{"compound": "Zn2PBr", "system": "freestanding sheet, two monolayers stacked with a 180° twist, bromine above zinc", "method": "r2SCAN meta-GGA", "E_vac − E_CBM [eV]": 3.81}
{"compound": "ordered GaSe0.5S0.5", "system": "freestanding sheet, two monolayers stacked with a 180° twist, selenium above sulfur", "method": "HSE06 hybrid DFT", "remark": "doubtful", "E_vac − E_CBM [eV]": 3.87}
{"compound": "ordered In0.5Ga0.5S", "system": "freestanding sheet, parallel-stacked bilayer, S on top of Ga", "method": "r2SCAN+D3(BJ)", "remark": "doubtful", "E_vac − E_CBM [eV]": 4.16}
{"compound": "GaS", "system": "freestanding sheet, two monolayers stacked with a 180° twist, sulfur above gallium", "method": "r2SCAN+D3(BJ)", "E_vac − E_CBM [eV]": 3.87}